DFT results

compound, system, theory, remark, result
"hydroxylated α-cristobalite SiO2(101) (single silanols, 4.9 OH/nm²)", "reaction O-InMe2* + H2O2 → O-InMe(OMe)* + H2O (oxidant's insertion; following O-H* + InMe3 → O-InMe2* + CH4; the grafted In is bonded to one O and one OH of the surface), computational cell spanning 1.63 nm^2", RPBE//r2SCAN+rVV10, not checked against measurements, pre-reaction adsorption energy (negative = energetically favorable) -0.33 eV; net energy change from isolated reactants to isolated products at the most favorable site examined -3.05 eV
"hydroxylated monoclinic HfO2(001), with 7.6 bridging OH per nm²", "Br atom (bonded to Hf of the surface; accepting 3 H bonds from O) of reacted HBr (split into Br (on Hf) and H (on O)), coverage 0.95 per nm²", PBEsol ΔSCF on r2SCAN+rVV10 geometries, "its lab check passed, but had no case like this; other products may be lower", "Br 3d5/2 BE (vs. E_vac of the adsorbate-free surface, one-point calibration to experiment) 73.57 eV"